First-principles data

Sc13S16 [R-3m] was studied in r²SCAN, where its average volume per atom equals 19.8 Å³ per atom.

Ba13LaAcSn13O42 [#1] was studied in B3LYP, where its volumetric mass density equals 6.97 g/cm³ and its decomposition energy ΔEd (compound minus competing phases) equals 11 meV/atom.

GaNHF [#164] was studied in HSE06+D3, where its formation energy equals -1.07 eV atom⁻¹.

Within HSE, NaLiCaSiTe4 [#11] is found to have a theoretical electronic band gap of 1.63 eV.

KFe12Sn3Sb3 [#189] was studied in r²SCAN, where its K0 equals 65 GPa.

Be on B's site in Ba3In(BO3)3 [R-3] was studied in the study of a defect (r2SCAN, against HSE06's band edges), where its formation energy of the dopant with the Fermi level at midgap equals 0.35 eV.

Within r²SCAN, ordered Ge0.75Si0.25 [#156] is found to have a magnetization M of 0.00 μ_B/atom.

Within r²SCAN, LaCo8NiSi4 [I4/mcm] is found to have a modulus of rigidity (G) of 76 GPa and a Young's modulus (Y) of 202 GPa.